Simulation summary

According to rev-vdW-DF2, molybdenum(IV) sulfide in P6₃/mmc (2H, uniaxial tensile stress along [21̄1̄0]) (remark: the same calculation in r2SCAN+rVV10 missed its lab check; the structure may change to another form before the highest stress) has an ideal tensile strength σ_ideal at the first Cauchy stress maximum of 16.6 GPa.
According to RPBE, elemental silicon in Fd3̄m ([110] tensile deformation with full transverse and shear relaxation) (remark: the same calculation in r2SCAN missed its lab check) has an ideal tensile strength σ_ideal at the first Cauchy stress maximum of 18.1 GPa.